* BaCeAuTe3 (Cmcm): SevenNet-0 (machine-learned potential) lowest ω_opt(Γ) (< 0 if imaginary) 17.38 cm⁻¹